Computed values

| Compound | Symmetry | Theory | Remark | Result |
|---|---|---|---|---|
| hexagonal Si<sub>3</sub>Sb<sub>4</sub> | P6<sub>3</sub>/m | LAK | doubtful | density of states within about 0.4 eV of the Fermi level 0.246 states/eV per atom |
| cubic ordered Zr<sub>0.75</sub>Hf<sub>0.25</sub>O<sub>2</sub> | P-43m | PBEsol+U | - | electron effective mass 1.22 electron masses |